Simulation summary

With HSE06, we obtain for hexagonal Ca₃SbN (P6₃/mmc) a calculated VBM–CBM gap of 1.67 eV.